Computed values

compound  symmetry  case  functional  mean nearest-neighbor separation [Å]  d$_{min}$(C–first shell) [Å]  longest C bond length in the first coordination shell [Å]
CH4  I-43m  at 2 GPa  HSE06+D3  1.086  1.086  1.086